Simulation summary

r²SCAN gives tetragonal Al3CoRh2 (P4/mmm, no. 123) a distance between the nearest cobalt and aluminum atoms of 2.48 Å and a distance between the nearest rhodium and aluminum atoms of 2.56 Å.
r2SCAN+rVV10 gives tetragonal C10H6CdN12 (I41/amd, no. 141) a distance between the nearest carbon and hydrogen atoms of 1.08 Å, a shortest N–N distance of 1.31 Å, a distance between the nearest carbon and nitrogen atoms of 1.33 Å and a distance between the nearest cadmium and nitrogen atoms of 2.30 Å.
r²SCAN predicts that triclinic Al13Mo2 (P-1, no. 2) has a shortest Al–Al distance of 2.55 Å and a distance between the nearest molybdenum and aluminum atoms of 2.60 Å.
r²SCAN gives Ti4Mo (I4/m) a distance between the nearest titanium and molybdenum atoms of 2.67 Å.
r²SCAN gives LaPt3Au2 (P6/mmm) a distance between the nearest platinum and gold atoms of 2.74 Å and a distance between the nearest lanthanum and gold atoms of 3.18 Å.
r²SCAN gives UMo6S8 (R-3) a distance between the nearest molybdenum and sulfur atoms of 2.40 Å and a distance between the nearest uranium and sulfur atoms of 2.75 Å.
r2SCAN+rVV10 gives AgSeCl4 (C2/c) a distance between the nearest selenium and chlorine atoms of 2.28 Å and a distance between the nearest silver and chlorine atoms of 2.65 Å.
r2SCAN+U gives monoclinic MnNa2O6Ru (P21/c, no. 14) a distance between the nearest manganese and oxygen atoms of 1.88 Å, a distance between the nearest ruthenium and oxygen atoms of 1.90 Å and a distance between the nearest sodium and oxygen atoms of 2.29 Å.